Calculated properties

According to PET-MAD-S 1.6 (machine-learned potential), the (001) surface of MgYPd [Pnma] (8.6 Å film) has a γ_surf of 1.20 J m⁻². At the DFT (PBEsol) level, a (1 1 0)-oriented Mo₂Ti surface [I4/mmm] (4.4 Å film) shows a γ_surf of 2.80 J m⁻². According to SevenNet-0 (machine-learned potential), a (1 0 0)-oriented Cd₃Mg₂Se₂Te₃ surface [Imm2] (8.9 Å film) (remark: doubtful: the cells may differ in a second way, such as a distortion that only some of them made, so their differences needn't come from the stated change) has a γ_surf of 0.24 J m⁻². According to DFT (PBEsol), the (001) surface of NiNbO4 [C2/m] (18.4 Å film) (remark: doubtful) has a γ_surf of 0.80 J m⁻². According to SevenNet-l3i5 (machine-learned potential), a (1 1 0)-oriented Al₄Cu₃Mn surface [P4/mmm] (4.1 Å film) has a γ_surf of 1.38 J m⁻². According to rev-vdW-DF2, a (1 1 0)-oriented Mg₄Rh₅Zn surface [P4/mmm] (8.7 Å film) (remark: doubtful: it includes the strain energy of another functional's geometry) has a γ_surf of 1.72 J m⁻². At the PET-OMat-S (machine-learned potential) level, a (101̄0)-oriented Hf₃In₃Ti₂ surface [P6₃/mcm] (14.2 Å film) shows a γ_surf of 1.48 J m⁻². According to DFT (PBEsol), the (101) surface of Cs2Ga3 [I4/mmm] (17.3 Å film) has a γ_surf of 0.16 J m⁻². According to r2SCAN meta-GGA, a (1 1 0)-oriented CrGdO₄ surface [I4₁/amd] (5.1 Å film) (remark: doubtful: it includes the strain energy of another functional's geometry) has a γ_surf of 0.77 J m⁻². According to HSE06 hybrid DFT, a (1 0 0)-oriented Ba₂F₂Fe₂OSe₂ surface [I4/mmm] (4.1 Å film) (remark: doubtful: it includes the strain energy of another functional's geometry) has a γ_surf of 0.61 J m⁻². According to HSEsol, a (1 1 0)-oriented Pb₂SeTe surface [Pmn2₁] (12.6 Å film) (remark: doubtful: it includes the strain energy of another functional's geometry) has a γ_surf of 0.36 J m⁻². According to r2SCAN+SOC, a (1 1 0)-oriented SeTi surface [Pnma] (9.0 Å film) (remark: doubtful: it includes the strain energy of another functional's geometry) has a γ_surf of 1.30 J m⁻².